Calculations on the reaction O-H* + O-Hf(NEtMe)3* → (O)2Hf(NEtMe)2* + HNEtMe (later ligand exchange; following O-H* + Hf(NEtMe)4 → O-Hf(NEtMe)3* + HNEtMe; the grafted Hf is bonded to two O of the surface) on amorphous InGaZnO4 with 6.9 OH per nm² (1.16 nm² cell) with rev-vdW-DF2//r²SCAN+rVV10 (remark: not checked against measurements; may be largely strain; one patch of a glass that a learned potential made) yield a reaction energy with products still adsorbed of 0.05 eV.

With PBEsol, we obtain for the bcc W/C40 VSi2 interface with W(110) ∥ VSi2(0001) as the contact planes (listed from the bottom up, matched at 10:4 surface cells, strained by up to 0.5%, each crystal's close-packed rows turned from the last one's by 4°) (remark: the same calculation in r2SCAN missed its lab check; an idealized interface) an adhesion work of VSi2 atop W of 4.91 J m⁻².

Calculations on gaseous La(OMe) (name: methoxolanthanum) with PBE0-D3(BJ)//ωB97X-D3(BJ) (remark: not checked against measurements; not a one-electron transition, so may not be a spectrum's first strong band) yield an IE_v of 5.27 eV.

With r²SCAN+rVV10//rev-vdW-DF2, we obtain for the reaction SiIOC(CH3)(CHC(CH3)(O))* → SiOC(CH3)(CHC(CH3)(O))* + I* on Co/Si-terminated CoSi(100) (remark: not checked against measurements; close to its periodic image, so may depend on the cell's size; the slab's lower magnetic state isn't used) an energy of reaction with all species adsorbed separately of 0.37 eV.

Calculations on hcp Ru(10-10) with 7.6 O atoms per nm², deposited at random and annealed (mean of 2 samples, cut with its top layer 0.78 Å above the next, 92 Å² surface cell) with LAK + Boltzmann transport (remark: the same calculation in r2SCAN missed its lab check; the samples are probably one ordered structure) yield a 1 - p (0 for a specular surface) of 0.797, a current-direction-averaged slope of film resistivity versus inverse thickness per surface, thick-film limit of 5.39 μΩ cm nm, a surface-scattering contribution to the resistivity–thickness product per surface, thick-film limit, current along [1-210] of 7.05 μΩ cm nm and a surface-scattering contribution to the resistivity–thickness product per surface, thick-film limit, current along [0001] of 3.72 μΩ cm nm.

With r²SCAN+rVV10, we obtain for the reaction F* + H* → HF(g) (recombinative desorption) at the two atoms of one dimer (Si-F and Ge-H) on otherwise clean Si(001)-2×1 (2.36 nm² cell) a TS bond length of the new F-H bond of 1.10 Å, a saddle-point distance R(Ge···H) of the bond broken in the reaction of 1.98 Å, a saddle-point distance R(Si···F) of the bond broken in the reaction of 1.91 Å and a TS imaginary frequency (lower bound) of 545 1/cm.

Calculations on Ag migration by the vacancy mechanism in fcc Ir (Fm-3m) (path: the lowest for long-range travel, on Ir's site, paired with a vacancy of Ir) with RPBE (remark: the same calculation in PBEsol missed its lab check) yield an activation volume for migration (positive when the barrier increases with pressure) of 3.6 Å³, a strain derivative of the migration barrier for biaxial strain in the (111) plane (tensile positive), minimum over orientations of -152 meV/%, a highest slope of migration energy vs. tensile biaxial strain in the (111) plane among hop orientations of -70 meV/%, a minimum strain derivative of the migration barrier over orientations, uniaxial stress along [100] (tensile strain positive) of -178 meV/% and an upper limit over orientations of the slope of hopping barrier versus tensile strain, uniaxial loading along [100] of 55 meV/%.

Calculations on Si–N bond rupture upon NH3 attack on the silicon nitride model compound Si(NHSiH3)2F-NHSiH3 in aqueous media (3 further explicit waters, etchant at 1 mol/L, associative path) with ωB97M-V/C-PCM//B3LYP-D4 (remark: this method missed its lab check; ωB97M-V's Si-N barriers are far below those from measured etch rates) yield a Gibbs free energy of activation ΔG‡ at 25 °C for the greatest climb from the reactants or any previously reached minimum of 79.2 kJ/mol and a log₁₀(k_TST/s⁻¹) per bond (25 °C, [etchant] = 1 M) of -1.1.

Calculations on an O atom (bonded to 2 Ga and 1 Zn; 2.48 Å from the defect) at an O vacancy holding one H (charge -1; as H on metal; the missing O was bonded to 1 In and 2 Ga; nearest metals Ga at 1.8 Å, Ga at 1.8 Å, In at 2.1 Å, Ga at 3.6 Å and Ga at 3.6 Å) in amorphous In-Ga-Zn oxide (In:Ga:Zn = 2:3:1) with r2SCAN (remark: not checked against measurements; a learned potential made the glass; it may ionize in a larger cell; metals trap two of the electrons, and in HSE06 such forms are almost never as stable as charge +1; without the cell's charged background, about 0.2 eV higher per unit of positive charge; with the core hole its sign may differ) yield an O 1s BE shift (initial state only) vs. mean O BE of the defect-free film of -0.32 eV and an initial-state chemical shift of the O 1s XPS binding energy from the same atom's defect-free value of 0.04 eV.

Calculations on interstitial Br in W (Im-3m) (most stable site, Br next to 5 W, host W displaced off the lattice sites, Br taken from HBr with release of H2) with RPBE on rescaled r²SCAN geometries (remark: not checked against measurements; the small cell strains the interstitial, raising its energy) yield a solution energy E_sol excluding zero-point energy of 11.61 eV and a solution energy including r2SCAN zero-point energy of 11.65 eV.

Calculations on the gas-phase dissociative ionization e⁻ + AlMe2(NHtBu) → AlMe(NHtBu)⁺ + CH3 + 2 e⁻ with B2GP-PLYP-D3(BJ)//ωB97X-D3(BJ) (remark: not checked against measurements) yield a reaction threshold energy from thermochemistry at 0 K of 9.32 eV.

With r²SCAN on r²SCAN+rVV10 geometries, we obtain for a free-standing (-111) film of 6 cation layers cut from monoclinic (P21/c) Hf0.5Zr0.5O2 (Hf and Zr in alternate planes, bare, doped with 1 Sr for Hf and 1 O vacancy per 44 Å² cell, dopants in the second cation layer) (remark: the same calculation in r2SCAN+rVV10 missed its lab check; includes a move of the O vacancy to the surface) a segregation energy from the film's middle (negative if favorable) of -0.710 eV per Sr.

With r²SCAN on r²SCAN+rVV10 geometries, we obtain for a free-standing (011) film of 8 cation layers cut from polar orthorhombic (Pca21) ZrO2 (polar axis c, with 1 H2O taken up on each face per 38 Å² cell) (remark: not checked against measurements; it may have no barrier to the lower form; sensitive to the arrangement of H; only metastable) a vacuum level offset ΔE_vac (positive polar face minus negative polar face) of -1.92 eV.

Calculations on a Ru_{Hf} center in HfO2 (#29) with DD-RSH-CAM yield a shortest Ru–O bond length, q = -4 of 2.01 Å and an off-center displacement of Ru (charge state -4) of 1.01 Å.

With ωB97M-V/C-PCM//B3LYP-D4, we obtain for the aqueous-phase reaction of Si(OH)2(CH3)(NHSiH3) with H3PO4 to form Si(OH)2(CH3)(OP(O)(OH)2) and SiH3(NH2) (undissociated molecules at 1 mol/L in pure water, no explicit solvent) (remark: checked against only a few measurements) a Gibbs free energy of reaction at 25 °C of -42.9 kJ/mol.

Calculations on an O atom (bonded to 2 In, 1 Ga and 1 Zn; 3.50 Å from the defect) at interstitial H (charge -1; as a hydroxyl; nearest metals In at 2.5 Å, Zn at 2.6 Å, In at 2.7 Å, In at 2.7 Å and In at 3.0 Å) in amorphous In-Ga-Zn oxide (In:Ga:Zn = 4:1:1) with LAK on r²SCAN geometries (remark: such values missed their lab check; a learned potential made the glass; it may ionize in a larger cell; metals trap two of the electrons, and in HSE06 such forms are almost never as stable as charge +1) yield a ¹⁷O quadrupolar coupling constant C_Q of -2.04 MHz.

Calculations on the gas-phase ion-pair formation e⁻ + TiCp(OH) → Ti(OH)⁺ + Cp⁻ + e⁻ with ωB97M-V//ωB97X-D3(BJ) (remark: not checked against measurements; unsure, as CCSD(T) disagrees) yield a reaction threshold energy from thermochemistry at 0 K of 9.09 eV.

With r2SCAN, we obtain for Os on Si's site in β-Si3N4 (P63/m) (net spin 2 μB at charge -4 and 1 μB at charge -5, in a metastable form at charge -5) (remark: one charge is never the lowest (negative U); the spin is unsure; an unsure charge correction; such barriers missed their lab check, and real ones can be far lower) a classical thermal barrier for electron capture from the 1D configuration-coordinate model, starting charge state -4 of 0.12 eV and an E_b (Marcus), electron capture, q = -4 of 0.09 eV.

With r²SCAN ΔSCF, we obtain for F_{i}–N_{C} in 4H-SiC (4H polytype, charge 0, on the C site with 4 Si at 1.89 Å, atom: Si with 1 F at 1.80 Å, 3 C at 1.89 to 1.92 Å and 1 N at 2.02 Å, 1.8 Å from the defect) (remark: such values missed their lab check; the frozen core may make Si's shifts 10 to 20% too large) a Si 2p XPS chemical shift vs. the equivalent site in the defect-free crystal of 0.93 eV, a Si 2p core-level binding energy shift relative to the average over Si sites in the perfect crystal of 0.94 eV, an initial-state component of the silicon 2p XPS chemical shift, referenced to the same crystallographic site in the defect-free host of 0.92 eV and a core-hole screening component of the silicon 2p XPS chemical shift vs. the same crystallographic site in the defect-free crystal of 0.01 eV.

With r2SCAN, we obtain for the negative Frank partial dislocation in AlP (#216) (Burgers vector 1/3⟨111⟩, line along ⟨110⟩, fault plane (111), lowest core structure found, dipole array with cores 19 Å apart) (remark: not checked against measurements) a shortest Al-P bond length at the Al core of 2.30 Å, a d_max(Al–P) at the Al core of 2.54 Å, a shortest Al-Al bond length at the Al core of 2.59 Å and a max. Al-Al bond length, Al core of 2.70 Å.

Calculations on the gas-phase reaction cyclo[C(CHCH3)CHCHCHCH] → cyclo[C(CHCH2)CHCHCHCH] + H with ωB97M-V//PBE0-D3(BJ) yield an enthalpy of reaction at 298 K of 330.6 kJ/mol.

Calculations on the Σ29 (730)[001] symmetric tilt grain boundary in bcc Nb with PBEsol + Landauer transport (remark: the same calculation in r2SCAN missed its lab check; may depend on the cell's size) yield an areal resistance of 0.607 fΩ m², a ⟨R⟩, average electron reflection probability of 54.0 % and a specific Landauer conductance (per unit area) of 0.8888 ×10¹⁵ S/m².

Calculations on the gas-phase dissociative ionization e⁻ + CH2=C=O → CH2C + O⁺ + 2 e⁻ (parent molecule: ketene) with PBE0-D3(BJ)//ωB97X-D3(BJ) yield a reaction threshold energy from thermochemistry at 0 K of 21.32 eV.

Calculations on a PtSe2 bilayer with antiparallel layers shifting laterally from AbC AcB to AbC BaC stacking order (under a vertical pressure of 8 GPa, sites lettered from the bottom, anions in capitals) with r²SCAN+rVV10 (remark: not checked against measurements) yield a lattice const. (fixed to the 1L value) of 3.687 Å, a change in the electrostatic potential jump, upper minus lower vacuum of -311.4 mV, a 2D ferroelectric polarization (half the magnitude of the out-of-plane dipole change per area on switching) of 1.379 pC/m, a barrier height along the sliding path of 89.49 meV per unit cell, an interlayer slip barrier per unit interface area of 7.601 meV/Å^2 and an ideal interlayer shear strength of 1766 MPa.